DFT results

[r2SCAN meta-GGA] K4OBr2 (I4/mmm), (100) surface, 12.8 Å film: γ_surf = 0.21 J/m²
[DFT (PBEsol)] MnBiNbO5 (P1), antimony atom occupying a bismuth lattice site (SbBi), site fraction 1/4: theoretical widest gap in the density of states around EF = 1.404 eV, theoretical highest occupied to lowest unoccupied eigenvalue gap = 1.404 eV
[DFT (PBEsol)] W5Si3 (C2/c), cadmium atom occupying a tungsten lattice site (CdW) (6-fold site), site fraction 1/20: energy of substitution = 2.94 eV
[r2SCAN meta-GGA] SnSi3C (R3m), (11-20) surface, 7.4 Å film: work function = 4.64 eV
[DFT-LDA] Ta2VO6 (P4_2/mnm), tellurium atom occupying a tantalum lattice site (Te_Ta), 25% Te substitution (remark: not the ground state): total spin moment ms of the cell = 5 Bohr magnetons, largest single-site spin moment (m_max) = 2.044 Bohr magnetons
[MACE-MPA-0 (machine-learned potential)] MgLa3Y2 (P4/mmm), (110) slab, film thickness 10.3 Å: γ_surf = 0.72 J/m²
[r2SCAN meta-GGA] Sc4As3Se (Pm-3m): cell length a = 5.474 Å
[DFT (PBEsol)] Zr2VC (P6_3/mmc): near-Fermi-level density of states (DOS, window half-width ≈ 0.2 eV) = 0.994 states/eV per atom, degree of spin polarisation around EF = 42.67 %, modulus of rigidity (Hill average) = 39.04 GPa, Young's modulus E in the Hill approximation = 106.7 GPa, second-order elastic constant C11 = 219.1 GPa, second-order elastic constant C12 = 122.3 GPa
[DFT (PBEsol)] Ag4Al5 (I4/mmm), (100) slab, film thickness 8.6 Å: work function = 4.26 eV
[HSE12s] Co3Zn (P-6m2), (11-20) slab, film thickness 6.3 Å (remark: doubtful: the cells may be in different spin or electronic states, so their differences needn't come from the stated change): magnetic moment per atom = 1.52 μ_B/atom
[r2SCAN+D3(BJ)] LuAlLa6O2 (Pmma): average volume per atom = 26.2 A^3/atom
[DFT-LDA] CuAlTe2, neutral copper-site vacancy (VCu) in a sheet, cell size N_atoms = 36 (remark: doubtful): total spin moment ms of the cell = 0.000 Bohr magnetons, largest single-site spin moment (m_max) = 0.000 Bohr magnetons
[DFT (PBEsol)] MgRuIn2 (Cmcm) (remark: without LO-TO splitting): top zone-centre optical mode = 237 cm^-1
[WC] Li2O (Fm-3m), Sc substituting for Li, 1 in 32: energy of substitution = 3.66 eV
[HSE06 hybrid DFT] PdAu2Zn5 (C2/m), platinum atom occupying a palladium lattice site (PtPd), site fraction 1/4: energy of substitution = -0.10 eV
[DFT (PBEsol)] φ-AgIn2 (I4/mcm), Ir substituting for In, 1 in 16: near-Fermi-level density of states (DOS, window half-width ≈ 0.4 eV) = 0.386 states/eV per atom